Computed values

formula; symmetry; functional; result
GaAl3As3Sb; R3m; DFT (LDA); elastic Debye temperature 347.9 K
ordered AgSe0.5Te0.5; R-3m; PET-OMat-S (machine-learned potential); formation energy 0.0 eV per atom